At the r2SCAN level, Li4Yb(BO3)2 (space group Pnnm) shows a mean Bader charge (Li) of 0.89 e, a mean Bader charge (Yb) of 1.67 e, a mean Bader charge (B) of 2.39 e and a mean Bader charge (O) of -1.67 e.
According to r2SCAN, tetragonal Fe₂GdGe₂ (space group I4/mmm) has a mean Bader charge (Gd) of 1.54 e, a mean Bader charge (Fe) of 0.17 e and a mean Bader charge (Ge) of -0.94 e.
At the r2SCAN level, pyrite-type NiSe₂ shows a mean Bader charge (Ni) of 0.64 e and a mean Bader charge (Se) of -0.32 e.
According to r2SCAN, Sr2Rh4Sb3 (space group Cmce) has a mean Bader charge (Sr) of 1.33 e, a mean Bader charge (Rh) of -0.69 e and a mean Bader charge (Sb) of 0.04 e.
At the r2SCAN level, orthorhombic B₁₀CoSr₂ (space group Pbam) shows a mean Bader charge (Sr) of 1.47 e, a mean Bader charge (Co) of 0.21 e and a mean Bader charge (B) of -0.31 e.
At the r2SCAN level, rhombohedral CaZn₃ (space group R-3m) shows a mean Bader charge (Ca) of 1.32 e and a mean Bader charge (Zn) of -0.44 e.
According to r2SCAN, tetragonal PdRh₂Zn₉ (space group P4/mmm) has a mean Bader charge (Rh) of -0.68 e, a mean Bader charge (Pd) of -0.63 e and a mean Bader charge (Zn) of 0.22 e.
At the r2SCAN level, inverse perovskite InNTb₃ shows a mean Bader charge (Tb) of 1.37 e, a mean Bader charge (In) of -2.12 e and a mean Bader charge (N) of -1.97 e.
At the r2SCAN+rVV10 level, MgMn3Te4 (space group P-4m2) shows a mean Bader charge (Mg) of 1.60 e, a mean Bader charge (Mn) of 0.97 e and a mean Bader charge (Te) of -1.13 e.
At the r2SCAN level, orthorhombic Ir₂La₂TiZr (space group Ibam) shows a mean Bader charge (La) of 1.18 e, a mean Bader charge (Zr) of 1.38 e, a mean Bader charge (Ti) of 1.34 e and a mean Bader charge (Ir) of -2.54 e.
According to r2SCAN, LaMgGa2 (space group Pnma) has a mean Bader charge (La) of 1.42 e, a mean Bader charge (Mg) of 1.39 e and a mean Bader charge (Ga) of -1.41 e.
According to r2SCAN+U+rVV10, CeMnI6 (space group P-31m) has a mean Bader charge (Ce) of 1.83 e, a mean Bader charge (Mn) of 1.18 e and a mean Bader charge (I) of -0.50 e.
According to r2SCAN+rVV10, orthorhombic As₃Ba₂Hf (space group Cmcm) has a mean Bader charge (Ba) of 1.33 e, a mean Bader charge (Hf) of 1.69 e and a mean Bader charge (As) of -1.45 e.
According to r2SCAN+rVV10, orthorhombic AlRb₂Sb₂Tl (space group Ibam) has a mean Bader charge (Rb) of 0.74 e, a mean Bader charge (Tl) of 0.11 e, a mean Bader charge (Al) of 1.54 e and a mean Bader charge (Sb) of -1.57 e.
At the r2SCAN level, tetragonal AgLaY (space group I4mm) shows a mean Bader charge (La) of 0.57 e, a mean Bader charge (Y) of 1.04 e and a mean Bader charge (Ag) of -1.61 e.
At the r2SCAN level, hexagonal Al₃FeGe₂Sc₃ (space group P-62m) shows a mean Bader charge (Sc) of 1.51 e, a mean Bader charge (Fe) of -3.20 e, a mean Bader charge (Al) of 1.15 e and a mean Bader charge (Ge) of -2.38 e.
At the r2SCAN level, rhombohedral AuNi₈Sc₃ (space group R3m) shows a mean Bader charge (Sc) of 1.57 e, a mean Bader charge (Ni) of -0.49 e and a mean Bader charge (Au) of -0.80 e.
At the r2SCAN level, orthorhombic Pt₂Si₃Y₂ (space group Cmcm) shows a mean Bader charge (Y) of 1.68 e, a mean Bader charge (Pt) of -1.28 e and a mean Bader charge (Si) of -0.27 e.
According to r2SCAN+rVV10, monoclinic K₂NiSe₄Ti (space group C2/c) has a mean Bader charge (K) of 0.84 e, a mean Bader charge (Ni) of 0.54 e, a mean Bader charge (Ti) of 1.61 e and a mean Bader charge (Se) of -0.96 e.
At the r2SCAN+rVV10 level, triclinic S₃SeVY (space group P-1) shows a mean Bader charge (Y) of 2.01 e, a mean Bader charge (V) of 1.55 e, a mean Bader charge (Se) of -0.69 e and a mean Bader charge (S) of -0.95 e.
According to r2SCAN, cubic AgNiY₄ (space group F-43m) has a mean Bader charge (Y) of 1.13 e, a mean Bader charge (Ni) of -2.48 e and a mean Bader charge (Ag) of -1.64 e.
At the r2SCAN level, monoclinic N₆NbSc₃Zr₂ (space group C2/m) shows a mean Bader charge (Sc) of 1.80 e, a mean Bader charge (Zr) of 2.10 e, a mean Bader charge (Nb) of 1.83 e and a mean Bader charge (N) of -1.91 e.
At the r2SCAN+U+rVV10 level, orthorhombic Br₅IRb₂V (space group Imm2) shows a mean Bader charge (Rb) of 0.86 e, a mean Bader charge (V) of 1.72 e, a mean Bader charge (I) of -0.51 e and a mean Bader charge (Br) of -0.59 e.
According to r2SCAN, cubic AlCr₂W (space group Fm-3m) has a mean Bader charge (W) of -0.95 e, a mean Bader charge (Cr) of -0.02 e and a mean Bader charge (Al) of 1.00 e.